Computed values

[LAK] gamma′-TiCo3, +2.4% biaxial strain in the (110) plane (remark: doubtful): electronic density of states near the Fermi level (within about 0.2 eV) = 0.662 states/eV per atom, average v_F = 2.944 10⁵ m/s, spin polarisation near the Fermi level = -87.48 %, largest single-site spin moment (m_max) = 1.476 μB
[AM05] hexagonal Ba2Ga3Si (barium gallium silicide) in P-6m2, hexagonal: electronic density of states near the Fermi level (within about 0.2 eV) = 0.640 states/eV per atom
[LDA (VWN)] monoclinic TiAl5 intermetallic in Cm, monoclinic: electronic density of states near the Fermi level (within about 0.2 eV) = 0.527 states/eV per atom
[DFT-r2SCAN] rhombohedral La2Ge2Te in R-3m, rhombohedral: electronic density of states near the Fermi level (within about 0.2 eV) = 0.380 states/eV per atom, ħω_p (directional average) = 3.301 eV, intraband plasma frequency ω_p (E ∥ ab) = 3.898 eV, bare c-axis plasma frequency ω_p,c = 1.514 eV, direction-averaged ρλ = 26.50 10⁻¹⁶ Ω m², ρ_0λ within the basal plane = 19.76 10⁻¹⁶ Ω m²
[r²SCAN+rVV10] tetragonal Fe2CoPt2Ni intermetallic in P4mm, tetragonal: electronic density of states near the Fermi level (within about 0.2 eV) = 0.820 states/eV per atom, spin polarisation near the Fermi level = -65.78 %, largest single-site spin moment (m_max) = 3.227 μB
[mBEEF] orthorhombic HfIrRhNi intermetallic in Pmmm, orthorhombic: electronic density of states near the Fermi level (within about 0.2 eV) = 0.763 states/eV per atom, average v_F = 3.833 10⁵ m/s
[r²SCAN+SOC] monoclinic Ca4Pd4ZnHg intermetallic in C2/m, monoclinic: electronic density of states near the Fermi level (within about 0.2 eV) = 0.411 states/eV per atom
[DFT-PBEsol] rhombohedral TiMoC (titanium molybdenum carbide) in R-3m, rhombohedral: electronic density of states near the Fermi level (within about 0.2 eV) = 0.841 states/eV per atom, ħω_p (directional average) = 3.428 eV, intraband plasma frequency ω_p (E ∥ ab) = 3.876 eV, bare c-axis plasma frequency ω_p,c = 2.279 eV, direction-averaged ρλ = 12.12 10⁻¹⁶ Ω m², ρ_0λ within the basal plane = 9.729 10⁻¹⁶ Ω m²
[rev-vdW-DF2] rhombohedral Pd3IrGeSi3 in R3, rhombohedral: electronic density of states near the Fermi level (within about 0.2 eV) = 0.368 states/eV per atom
[DFT-HSE06] Sr3In2SnGe in Imm2, on the lattice of Sr3Al2SnGe: electronic density of states near the Fermi level (within about 0.2 eV) = 0.240 states/eV per atom
[AM05] tetragonal Mg5Sc3 intermetallic in I4/mmm, tetragonal: electronic density of states near the Fermi level (within about 0.2 eV) = 0.914 states/eV per atom
[PBEsol+D3(BJ)] orthorhombic Cu2In intermetallic in Cmcm, orthorhombic, +1.5% biaxial strain in the (001) plane, other dimensions held: electronic density of states near the Fermi level (within about 0.2 eV) = 0.277 states/eV per atom, E_strain = 4.214 meV/atom, avg. in-plane stress (+ = tension) = 3.347 GPa
[DFT-PBEsol] hexagonal TaPdCu intermetallic in P-6m2, hexagonal: electronic density of states near the Fermi level (within about 0.2 eV) = 0.678 states/eV per atom, average v_F = 4.777 10⁵ m/s, G_VRH = 73.75 GPa, Hill-averaged Young's modulus = 198.5 GPa, elastic stiffness constant C11 = 345.9 GPa, elastic stiffness constant C12 = 196.3 GPa
[r²SCAN+SOC] LuHfGe4 in Pm: electronic density of states near the Fermi level (within about 0.2 eV) = 0.262 states/eV per atom
[DFT-r2SCAN] monoclinic ScHfTi2O4 (scandium hafnium titanium oxide) in P2/m, monoclinic, on the lattice of ScHfTi2N4: electronic density of states near the Fermi level (within about 0.2 eV) = 0.486 states/eV per atom
[r²SCAN+rVV10] orthorhombic LaCo2B2 (lanthanum cobalt boride) in Fddd, orthorhombic, on the lattice of YCo2B2 (remark: doubtful: the average over energy may be far from the value at the Fermi level itself, and can even change the other way): electronic density of states near the Fermi level (within about 0.2 eV) = 0.404 states/eV per atom
[TM] alpha-Ti in P6_3/mmc, hexagonal, -2.4% biaxial strain in the (10-10) plane: electronic density of states near the Fermi level (within about 0.2 eV) = 1.093 states/eV per atom, average v_F = 2.826 10⁵ m/s, E_strain = 15.22 meV/atom, avg. in-plane stress (+ = tension) = -4.787 GPa
[HSEsol+SOC] tetragonal TiW2Al2 intermetallic in P4/mbm, tetragonal: electronic density of states near the Fermi level (within about 0.2 eV) = 0.192 states/eV per atom
[rev-vdW-DF2] tetragonal FeNiP (iron nickel phosphide) in P4/nmm, tetragonal: electronic density of states near the Fermi level (within about 0.2 eV) = 1.029 states/eV per atom, spin polarisation near the Fermi level = -67.62 %, largest single-site spin moment (m_max) = 0.958 μB
[optB86b-vdW] monoclinic Ba2LaZrO6 (barium lanthanum zirconium oxide) in C2/m, monoclinic, -2.4% uniaxial strain along [010], other dimensions held: electronic density of states near the Fermi level (within about 0.2 eV) = 0.993 states/eV per atom
[TASK] orthorhombic In2B3P5 in Imm2, orthorhombic: electronic density of states near the Fermi level (within about 0.2 eV) = 0.057 states/eV per atom
[DFT-PBEsol] tetragonal ScCoAl5 intermetallic in P4/mmm, tetragonal: electronic density of states near the Fermi level (within about 0.2 eV) = 0.319 states/eV per atom, G_VRH = 76.42 GPa, Hill-averaged Young's modulus = 185.0 GPa, elastic stiffness constant C11 = 217.2 GPa, elastic stiffness constant C12 = 45.94 GPa, elastic stiffness constant C13 = 54.50 GPa
[DFT-PBEsol] trigonal AuPbBi intermetallic in P3m1, trigonal: electronic density of states near the Fermi level (within about 0.2 eV) = 0.473 states/eV per atom, average v_F = 9.718 10⁵ m/s
[rMS-RPBEl] LaPd2Al3 in P6/mmm: electronic density of states near the Fermi level (within about 0.2 eV) = 0.479 states/eV per atom
[HISS] TiWPtAl3 in Amm2, -3% uniaxial strain along [010]: electronic density of states near the Fermi level (within about 0.2 eV) = 0.190 states/eV per atom, E_strain = 6.620 meV/atom, longitudinal stress in uniaxial tension (+) or compression (−) = -4.987 GPa
[HSE12s] CsCl-type CoFe: electronic density of states near the Fermi level (within about 0.2 eV) = 0.155 states/eV per atom, spin polarisation near the Fermi level = 50.80 %, largest single-site spin moment (m_max) = 3.491 μB [expt.: ordered moment = 2.8 μB (for Fe, ordered alloy, approximate, neutron diffraction and magnetization)]
[DFT-PBEsol] WMoPtAl in F-43m: electronic density of states near the Fermi level (within about 0.2 eV) = 0.769 states/eV per atom, average v_F = 3.357 10⁵ m/s, G_VRH = 63.23 GPa, Hill-averaged Young's modulus = 174.7 GPa, elastic stiffness constant C11 = 290.3 GPa, elastic stiffness constant C12 = 224.4 GPa
[DFT-r2SCAN] cubic InLaYAl intermetallic in F-43m, cubic: electronic density of states near the Fermi level (within about 0.2 eV) = 0.422 states/eV per atom, average v_F = 4.978 10⁵ m/s
[LDA+SOC] Au5Al in P-62m: electronic density of states near the Fermi level (within about 0.2 eV) = 0.307 states/eV per atom
[DFT-PBEsol] Ti2MoCu in P4/mmm: electronic density of states near the Fermi level (within about 0.2 eV) = 0.969 states/eV per atom, average v_F = 3.128 10⁵ m/s, G_VRH = 48.57 GPa, Hill-averaged Young's modulus = 132.1 GPa, elastic stiffness constant C11 = 245.7 GPa, elastic stiffness constant C12 = 137.8 GPa
[r²SCAN+rVV10] TiMoS3Te in P3m1: electronic density of states near the Fermi level (within about 0.2 eV) = 0.419 states/eV per atom, largest single-site spin moment (m_max) = 0.079 μB, spin polarisation near the Fermi level = 29.06 %
[DFT (LDA)] monoclinic Sn5GeSi3C in Cm, monoclinic, -4.5% biaxial strain in the (001) plane: electronic density of states near the Fermi level (within about 0.2 eV) = 0.092 states/eV per atom, E_strain = 42.05 meV/atom, avg. in-plane stress (+ = tension) = -6.400 GPa